First-principles data

Formula & Space group & Case & Functional & Result \\
\hline
GaBP$_2$ & R3m, #160 & +1.6% (0001) biaxial strain & PET-OMat-S (machine-learned potential) & lowest Γ-point phonon frequency excluding acoustic modes (imaginary reported as negative) 127.7 1/cm \\
zincblende AlN & - & (111) biaxial strain, ε$_∥$ = +2%, ε$_⊥$ = 0 & vdW-DF-C09 & ΔE vs. the undeformed cell 12.75 meV/atom; mean biaxial stress (tension positive) 9.254 GPa \\
indium aluminum oxide (In$_3$AlO$_6$) & R3, #146 & -3.6% (0001) biaxial strain & HSE06@PBE & calculated direct gap E$_g$,dir 3.653 eV \\
gallium phosphide (GaP) & - & -1% (001) biaxial strain & r2SCAN+D4 & ΔE vs. the undeformed cell 1.933 meV/atom; mean biaxial stress (tension positive) -1.572 GPa \\
Rb2S & Pnma & - & PET-OMAD-S (machine-learned potential) & energy relative to the Fm-3m phase 18.79 meV/atom \\
sodium lithium bromide (Na$_4$LiBr$_5$) & I4/mmm, #139 & - & PBEsol & mean atomic volume 25 Å³ per atom \\
lithium niobate-type ZnGeO$_3$ & - & - & HSE06@PBE & calculated band gap 3.6 eV \\
intermetallic LiHfAu$_2$ & Fm-3m, #225 & at p = 2 GPa & LAK & mean atomic volume 18 Å³ per atom \\
Eu$_3$Ge$_2$Si$_3$ & P-62c, #190 & - & PBE+U & formation energy per atom -0.4 eV/atom \\
copper zinc hafnium oxide (Cu$_2$ZnHfO$_4$) & P-3m1, #164 & - & PBE & magnetic moment per atom 0.0 μB per atom \\
cobalt nickel silicide (CoNiSi$_4$) & R-3m, #166 & -1% (10-10) biaxial strain & PBEsol & ε$_⊥$ (normal to the (10-10) plane) 0.844 % \\
intermetallic Mn$_3$Zn$_2$In & P4/mmm, #123 & - & PET-OMat-S (machine-learned potential) & mean atomic volume 15 Å³ per atom \\
HfGeO4 & Cmmm & - & r2SCAN & m$_e$* 0.37 m_0 \\
K$_2$PbGeO$_4$ & C2, #5 & - & WC & mean atomic volume 17 Å³ per atom \\
intermetallic AlCoNi & P3m1, #156 & - & revTPSS & calculated band gap 0.0 eV \\
Sc$_2$SiO$_5$ & Cmc2$_1$, #36 & - & PBEsol & mean atomic volume 11 Å³ per atom \\